Within MVS, the neutral point defect V(Cu) in calcium copper antimonide (CaCuSb) (P63/mmc) (24-atom cell) is found to have a density of states within about 0.4 eV of the Fermi level of 0.147 states/eV per atom. copper manganese telluride (Cu4MnTe4) (I-42m) was studied in r2SCAN, where its density of states within about 0.4 eV of the Fermi level equals 0.461 states/eV per atom, its spin polarisation near the Fermi level equals 23.88 % and its largest spin moment on one atom equals 4.029 μB. The neutral point defect V(Mo) (site 2 of 3) in NbMo3Se6Te2 (P3m1) (36-atom cell) was studied in MS-B86bl, where its density of states within about 0.4 eV of the Fermi level equals 0.443 states/eV per atom. The point defect Si(Ge) (site 1 of 8) in yttrium iron germanide (Y4FeGe8) (Pmm2) (1 in 16) was studied in r2SCAN+rVV10, where its density of states within about 0.4 eV of the Fermi level equals 0.417 states/eV per atom and its spin polarisation near the Fermi level equals -16.27 %.